Simulation summary

formula; space group; case; functional; average volume per atom [Å³ per atom]
Ga3AlP2SbAs; P1; at 1 GPa; HSE06; 22.6